Calculated properties

RbSc2F7 [Cmmm] by DFT-r2SCAN -> static k value 8.5